Calculated properties

compound  system  theory  remark  result
gas-phase dissociation Ta(O)Me → TaO + CH3  -  B2GP-PLYP-D3(BJ)//ωB97X-D3(BJ)  not checked against measurements  dissociation energy at 0 K 2.55 eV
cubic diamond (carbon)  aluminum on a lattice site, charge -1, no free-carrier scattering, 1e20 defects/cm³  HSE06 (partly with r²SCAN force constants) + T-matrix and Boltzmann transport  the same calculation in r2SCAN missed its lab check on dopants that give free carriers  lattice thermal conductivity κL at 300 K in the mass-only approximation for defect scattering 1240 W/m-K; LTC at 300 K with the defect modelled solely by changes in interatomic force constants 1060 W/m-K
bond scission of adsorbed BHF that gives BF* and H* on molybdenum (321)  -  optB88-vdW//rev-vdW-DF2  the same calculation in rev-vdW-DF2 missed its lab check  intrinsic activation energy of the surface step, from the adsorbed reactant 0.15 eV
amorphous InGaO_x (In/Ga = 2/1)  H atom (neighbours In at 1.87 Å (which has 5 O), In at 1.99 Å (5 O), In at 2.43 Å (5 O); nearest O at 2.40 and 2.42 Å) at interstitial H (charge -1; as H on metal; nearest metals In at 1.9 Å, In at 2.0 Å, In at 2.4 Å, Ga at 2.7 Å and Ga at 3.2 Å)  LAK on r²SCAN geometries  such values missed their lab check, which had only other elements; a learned potential made the glass; usually not the lowest form at this charge  nuclear quadrupole coupling constant C_Q of ²H 0.045 MHz; electric-field-gradient (EFG) asymmetry η 0.43